{"formula": "NaAgCdSnS4", "sg": "I-4, #82", "xc": "vdW-DF3-opt2", "remark": "doubtful", "hole effective mass (harmonic mean over directions) [mₑ]": 0.488}
{"formula": "NbIrSi", "sg": "F-43m, #216", "xc": "r²SCAN", "remark": "doubtful", "hole effective mass (harmonic mean over directions) [mₑ]": 0.675}
{"formula": "KGaSe2", "sg": "I4/mcm, #140", "xc": "MS-PBEl", "hole effective mass (harmonic mean over directions) [mₑ]": 0.827}
{"formula": "Cs4HCl2Br", "sg": "P2/m, #10", "xc": "vdW-DF-cx", "remark": "doubtful", "hole effective mass (harmonic mean over directions) [mₑ]": 3.506}
{"formula": "NaAlSTe", "sg": "I212121, #24", "xc": "TASK", "hole effective mass (harmonic mean over directions) [mₑ]": 1.507}
{"formula": "Al7NP6", "sg": "I-4m2, #119", "xc": "r2SCAN+rVV10", "hole effective mass (harmonic mean over directions) [mₑ]": 0.395}
{"formula": "ordered In0.5Al0.5Sb0.25As0.75", "sg": "Cm, #8", "xc": "GGA-PBEsol", "remark": "doubtful: the gap is so narrow that the bands may be inverted", "hole effective mass (harmonic mean over directions) [mₑ]": 0.086}
{"formula": "Rb2NaAgTiSe4", "sg": "C222", "xc": "optB88-vdW", "hole effective mass (harmonic mean over directions) [mₑ]": 0.903}